a near-interface V_O–H complex for SiO$_2$ on polar-face 4H-SiC (a-SiO$_2$, 2.6 Å from interface 1 with the Si-terminated (0001) face of 4H-SiC) was studied in hybrid DFT (HSE06) (remark: one site in one model; the passivant doesn't stay bonded at the defect), where its net spin moment (charge state -1) equals 0.00 μB, its length of the H atom's shortest bond, to Si (charge state -1) equals 1.476 Å and its intrinsic atomic orbital (IAO) charge of the H atom (charge state -1) equals -0.13 e.